Q: What does LDA give for Pt5SbSc [P4/mmm]?
A: The density of states within about 0.2 eV of the Fermi energy is 0.172 states/eV per atom.

Task: estimate the r²SCAN+D3(BJ) result for Ca2CdO3 [Immm].
Answer: me* 0.36 m₀

Q: What does PBEsol give for AgLi3Lu4Se8 [P-3m1]?
A: The formation enthalpy is -1.52 eV atom⁻¹.

Task: estimate the PBEsol result for NaAu5Zn [I-4m2].
Answer: formation enthalpy -0.20 eV atom⁻¹